* V3TaTi4C4 (space group R3m), v_V^0 defect, 24-atom cell, chemical potentials of the pure elements: DFT (r2SCAN) defect formation enthalpy ΔHf 3.73 eV
* TaRhO4 (space group P2/c), V_O^0 defect (next to 1 Rh and 2 Ta), 48-atom cell, chemical potentials of the pure elements: hybrid DFT (HSE06) (remark: doubtful: it includes the strain energy of another functional's geometry) defect formation enthalpy ΔHf 4.81 eV
* Sn3Cu8Ag (space group C2), V_Cu^0 defect (site 3 of 5), 48-atom cell, chemical potentials of the pure elements: DFT (r2SCAN) defect formation enthalpy ΔHf 0.21 eV
* Pd3Pb2Se2 (space group R-3m), neutral Se vacancy, 28-atom cell, from the pure elements: DFT (r2SCAN) defect formation enthalpy ΔHf 2.28 eV
* MoTa2 (space group I4/mmm), H_i^0 defect, supercell of 27 atoms, under tantalum-rich conditions: BLYP (remark: doubtful: it includes the strain energy of another functional's geometry) defect formation enthalpy ΔHf 0.10 eV
* Y2Sc5InN8 (space group P4/mmm), neutral N vacancy (next to 1 In, 4 Sc and 1 Y), 32-atom cell, from the pure elements: DFT (LDA) (remark: doubtful: it includes the strain energy of another functional's geometry) defect formation enthalpy ΔHf 3.59 eV
* HfPt2S3Se3 (space group P3m1), neutral S-on-Pt antisite (next to 6 S), 36-atom cell, from the pure elements: r²SCAN+D3(BJ) defect formation enthalpy ΔHf 2.97 eV
* In3Ti (space group I4/mmm), V_Ti^0 defect, supercell of 36 atoms, under titanium-rich conditions: DFT (r2SCAN) defect formation enthalpy ΔHf 0.87 eV
* La2AgAl7 (space group P4mm), neutral Ag vacancy, 40-atom cell, from the pure elements: rev-vdW-DF2 (remark: doubtful: it includes the strain energy of another functional's geometry) defect formation enthalpy ΔHf 1.12 eV
* Ti5Ta5Si6 (space group Amm2), neutral Ti vacancy (8-fold site), 32-atom cell, from the pure elements: DFT (PBEsol) defect formation enthalpy ΔHf 2.73 eV
* AgCoRu6 (space group P4/mmm), Ag_Co^0 defect, 32-atom cell, chemical potentials of the pure elements: optB88-vdW (remark: doubtful: it includes the strain energy of another functional's geometry) defect formation enthalpy ΔHf 2.33 eV
* Hg4SSe2Te (space group I-42m), V_S^0 defect, 32-atom cell, chemical potentials of the pure elements: r²SCAN+D4 defect formation enthalpy ΔHf 2.02 eV
* Co6Ni3Cu (space group Amm2), neutral Ni vacancy (next to 8 Co, 2 Cu and 2 Ni), 30-atom cell, from the pure elements: SevenNet-0 (machine-learned potential) defect formation enthalpy ΔHf 0.93 eV
* Sn2MnZr3Hf3 (space group P31m), Mn_Zr^0 defect, 27-atom cell, chemical potentials of the pure elements: PET-OMat-S (machine-learned potential) defect formation enthalpy ΔHf 1.36 eV
* Cu3NiSc4 (space group P4/mmm), Ni_Cu^0 defect (site 2 of 2), 32-atom cell, chemical potentials of the pure elements: r²SCAN+rVV10 defect formation enthalpy ΔHf -0.39 eV
* Ni5Pd2Co3 (space group Cm), V_Pd^0 defect (next to 2 Co, 6 Ni and 5 Pd), 30-atom cell, chemical potentials of the pure elements: MACE-MPA-0 (machine-learned potential) defect formation enthalpy ΔHf 1.49 eV
* Au5Ag4Zn4 (space group P-1), neutral Ag-on-Au antisite (next to 3 Ag, 4 Au and 5 Zn), 26-atom cell, from the pure elements: DFT (r2SCAN) defect formation enthalpy ΔHf 0.25 eV
* CrCuSrS3 (space group P2_1/m), Cu_i^0 defect, 24-atom cell, chemical potentials of the pure elements: r²SCAN+rVV10 defect formation enthalpy ΔHf 1.62 eV
* Al2Y3 (space group P4/mbm), Al_Y^0 defect (4-fold site), supercell of 30 atoms, under aluminum-rich conditions: hybrid DFT (HSE06) (remark: doubtful: it includes the strain energy of another functional's geometry) defect formation enthalpy ΔHf -0.87 eV
* Pd9CuBi2 (space group P4/mmm), neutral Bi vacancy, 24-atom cell, from the pure elements: N12 (remark: doubtful: it includes the strain energy of another functional's geometry) defect formation enthalpy ΔHf 3.40 eV
* Ir2RuY4 (space group R-3m), Y_Ru^0 defect, 28-atom cell, chemical potentials of the pure elements: vdW-DF (remark: doubtful: it includes the strain energy of another functional's geometry) defect formation enthalpy ΔHf 2.58 eV
* BiGa3Pt4Sr2 (space group C222), V_Ga^0 defect (4-fold site), 30-atom cell, chemical potentials of the pure elements: DFT (r2SCAN) defect formation enthalpy ΔHf 0.66 eV
* VTi3C2N2 (space group P4/mmm), v_V^0 defect, 32-atom cell, chemical potentials of the pure elements: DFT (PBEsol) defect formation enthalpy ΔHf 5.05 eV
* NaCaYF6 (space group P3), neutral H interstitial, 27-atom cell, from the pure elements: DFT (PBEsol) defect formation enthalpy ΔHf 2.79 eV
* elemental silicon (space group C2/m), O_i^0 defect, 54-atom cell, chemical potentials of the pure elements: MACE-MPA-0 (machine-learned potential) defect formation enthalpy ΔHf -3.30 eV
* Ni9W4 (space group R-3m), V_W^0 defect (16-fold site), supercell of 52 atoms, under nickel-rich conditions: hybrid DFT (HSE06) (remark: doubtful: it includes the strain energy of another functional's geometry) defect formation enthalpy ΔHf 3.86 eV
* V2WMoS8 (space group P-6m2), neutral Mo-on-V antisite, 36-atom cell, from the pure elements: rVV10 defect formation enthalpy ΔHf 0.26 eV
* RhIrMo2 (space group Pmm2), V_Rh^0 defect, 32-atom cell, chemical potentials of the pure elements: DFT (r2SCAN) defect formation enthalpy ΔHf 3.24 eV
* SrSbAsO6 (space group P312), neutral O interstitial, 27-atom cell, from the pure elements: DFT (PBEsol) defect formation enthalpy ΔHf 1.36 eV
* Al2CdS3Se (space group P1), Cd_Al^0 defect (site 1 of 2), 35-atom cell, chemical potentials of the pure elements: DFT (PBEsol) defect formation enthalpy ΔHf 2.71 eV
* BiSr8Sb5 (space group I-4), V_Sb^0 defect (site 2 of 2), 28-atom cell, chemical potentials of the pure elements: r²SCAN+SOC (remark: doubtful: it includes the strain energy of another functional's geometry) defect formation enthalpy ΔHf 1.03 eV
* SnCo2Mn (space group P4/mmm), V_Mn^0 defect, 32-atom cell, chemical potentials of the pure elements: DFT (PBEsol) defect formation enthalpy ΔHf 2.22 eV